DFT results

- clean TiN(100), tetrakis(dimethylamido)molybdenum adsorbed on a full inhibitor layer of acetylacetone (enol) (bound by Hacac → C5H7O2* + ½ H2; 3.4 per nm²), less one molecule per cell,, slab cell with a surface area of 1.78 nm²: r2SCAN+rVV10 nearest-neighbor distance from the molecule's H to surface Ti 2.77 Å, Mo height of the precursor above the pristine layer's top heavy atom 2.2 Å, net Bader charge on the adsorbed molecule 0.05 e